First-principles data

We ran ωB97X-D3(BJ) on the reactant-side complex (gas-phase oxidative addition, IrCl(CO)2 + CH4 → IrH(CH3)Cl(CO)2) (in the singlet electronic state) and found that its S_rel (298 K, 1 bar, separated reactants as zero) is -136.9 J/(mol K), its r_Ir–H (extra reactant–reactant bond) is 2.09 angstrom, its Mayer bond order of the extra iridium–hydrogen bond connecting the two reactant fragments is 0.13 and its Hirshfeld fragment charge (first reactant) is -0.16 e.
When Al substituting for Si at the coincidence interface of Si-terminated CoSi2(111) with bcc Ta(110) (areal solute density 1/1.22 nm⁻², commensurate 5:8 surface cells, θ = 24.7°, ε(Ta) = 0.5%, -1.5%) is calculated with RPBE (remark: the same calculation in r2SCAN missed its lab check; an idealized interface, with no sites tried inside the Ta; the conductor would break within itself first), the Δ(2γ_int) per solute atom in the Rice-Wang model, solute on the CoSi2 fracture surface (negative = embrittling) is 0.26 eV.